When ThLa₂B₆C₃ (space group No. 166) is calculated with r2SCAN+rVV10, the D_calc is 6.70 g cm⁻³, the energy relative to competing phases is 30 meV/atom, the cohesive energy E_c is 6.86 eV atom⁻¹ and the DOS at the Fermi level is 0.24 per eV per atom. When NaSnP (space group R3m) is calculated with r2SCAN, averaged at 300 K, the average hole effective mass is 0.505 m_e. When LiBaInAs2 (space group P3m1) is calculated with HSE06, the calculated minimum vertical gap between the valence and conduction bands is 0.17 eV, the D_calc is 5.06 g cm⁻³ and the energy relative to competing phases is 27 meV/atom. We ran r²SCAN on Ti₂CaN₃ (space group No. 164) and found that its volume is 11 A^3/atom. When Ra2SnO4 (space group I4/mmm) is calculated with HSE06, the calculated minimum vertical gap between the valence and conduction bands is 4.23 eV and the calculated E_g (with SOC) is 3.79 eV. We ran r2SCAN+rVV10 on CsLiTiSe3 (space group Cmcm) (no spin) and found that its volume is 25 A^3/atom. When TaK₃O₄ (space group No. 31) is calculated with r²SCAN, the static ε_r is 5. We ran PBEsol, harmonic on SrSmCoO4 (space group I4mm) and found that its maximum phonon frequency (PBEsol) is 698 cm^-1, its PBEsol minimum phonon frequency ω_min (negative if imaginary, otherwise set to 0) is 0 cm^-1 and its softest optical mode frequency at q = 0 in GGA-PBEsol (negative if unstable) is 107 cm^-1.